Crystal; Symmetry; System; Theory; Remark; Result
BiCo2P; P-6m2, no. 187; -; DFT-PBEsol; -; atomic volume 14.9 A^3/atom
ordered BiOCl0.75Br0.25; Amm2, no. 38; +3% biaxial strain in the (001) plane; PBE+D3(BJ); -; "E_strain 14.06 meV per atom; avg. in-plane stress (+ = tension) 3.801 GPa"
CuNiVF6; P42nm; -; DFT-r2SCAN; -; magnetic moment per atom 0.52 μB/atom
La4O9Y2; C2/m, no. 12; -0.75% biaxial strain in the (100) plane; MACE-MPA-0+D3(BJ) (machine-learned potential); -; atomic volume 15.2 A^3/atom
Al3Te4; Fd-3m; -; DFT-PBE; -; formation energy -0.32 eV atom⁻¹
CdZn11; Pmm2, no. 25; -0.5% biaxial strain in the (100) plane; DFT-PBE; doubtful; DOS near EF (about ±0.4 eV) 0.250 states/eV per atom
Mo2NbSe8W; Imm2, no. 44; -; PBE+D3(BJ); -; DOS near EF (about ±0.4 eV) 0.262 states/eV per atom
NbS2Se2V; P3m1, no. 156; -; DFT-PBE; -; magnetic moment per atom 0.15 μB/atom
ordered Al0.5In0.5N; C2/m, no. 12; -; PET-OMAD-S (machine-learned potential); -; atomic volume 10.6 A^3/atom
GeO6Si2; C222, no. 21; +1% biaxial strain in the (001) plane; DFT-PBE; -; "E_strain 0.991 meV per atom; avg. in-plane stress (+ = tension) 1.073 GPa"
Al2N6Sc3Y; C2, no. 5; -; HSEsol; doubtful: the step to a band edge, which was taken from another method's bands, may not hold here; calculated E_gap 1.56 eV
IrSn2; Fm-3m, no. 225; at 3 GPa; DFT (LDA); -; "DOS near EF (about ±0.2 eV) 0.408 states/eV per atom; mean Fermi speed 7.909 10⁵ m/s"
BiLa2MgO6; R-3, no. 148; -; r2SCAN+rVV10; -; calculated E_gap 0.00 eV
AlAs2B3N2; Pmm2, no. 25; -; PET-OMAD-S (machine-learned potential); doubtful: it includes the strain energy of another functional's geometry; formation energy 0.00 eV atom⁻¹
niobium monophosphide (NbP); I41md, no. 109; +0.75% biaxial strain in the (001) plane; PET-OMat-S (machine-learned potential); -; frequency of the lowest Γ-point optical mode (negative values denote imaginary frequencies) 176.7 1/cm
lithium metahafnate (Li2HfO3); C2/c, no. 15; -; DFT-PBEsol; -; "frequency of the lowest Γ-point optical mode (negative values denote imaginary frequencies) 95.91 1/cm; mean high-frequency relative permittivity 3.994; long-wavelength index of refraction (isotropic average) 1.998"
Hg3S2Se; P3m1; -; DFT-PBE; -; formation energy -0.17 eV atom⁻¹
AgLiMg2; Fm-3m, no. 225; -; DFT-PBE; -; "DOS near EF (about ±0.2 eV) 0.343 states/eV per atom; mean Fermi speed 10.37 10⁵ m/s"
CFLa2; R-3m, no. 166; -; SevenNet-l3i5 (machine-learned potential); without LO-TO splitting; highest-frequency Γ mode without LO–TO splitting 339 1/cm
SnGeSi6; P-42m; +2.25% uniaxial strain along [110]; PET-OMat-S (machine-learned potential); -; atomic volume 22.7 A^3/atom
Cl3K2Na; I4/mmm, no. 139; -3% biaxial strain in the (001) plane, other dimensions held; DFT-PBE; -; electron effective mass 0.44 m0
Ba2O6SnTi; P4/mmm, no. 123; +1% biaxial strain in the (001) plane; rigid-ion Morse (force field); -; atomic volume 13.6 A^3/atom
Cd6Te5Se; P31m; -; HSE06@PBE; -; calculated E_gap 1.21 eV
AlN3ScY; P3m1, no. 156; -; DFT-PBEsol; doubtful: the gap is so narrow that the bands may be inverted; mh* (harmonic average over directions) 0.417 m0
AlBaHSi; P3m1, no. 156; +1% biaxial strain in the (0001) plane; DFT-PBE; doubtful; mh* (harmonic average over directions) 0.687 m0
Br6Cs2InY; Fm-3m, no. 225; -; DFT-PBEsol; -; atomic volume 39.9 A^3/atom
GeN4Si2; Pm, no. 6; -1.5% biaxial strain in the (100) plane; GFN1-xTB (tight binding); -; atomic volume 11.6 A^3/atom
AsPSe2Te; -; two-dimensional structure; DFT-HSE06; doubtful: the k-points may have missed a band edge, or a crossing of bands; IP 4.98 eV
Fe3Li3O8Te; R-3m, no. 166; +0.8% uniaxial strain along [0001]; DFT-PBEsol; -; magnetic moment per atom 0.87 μB/atom
Sc2HfO5; Cmc21; -3.6% uniaxial strain along [100]; WC; doubtful; electron effective mass 1.59 m0
Ba3ZrNb2O9; P-3m1; -; DFT-PBEsol; -; "DOS near EF (about ±0.4 eV) 0.224 states/eV per atom; GH 93.62 GPa; Hill-averaged Young's modulus 239.0 GPa; C11 296.9 GPa; C12 111.9 GPa; C13 125.6 GPa"
calcium difluoride (CaF2); Fm-3m, no. 225; +2% biaxial strain in the (001) plane; WC; -; frequency of the lowest Γ-point optical mode (negative values denote imaginary frequencies) 246.1 1/cm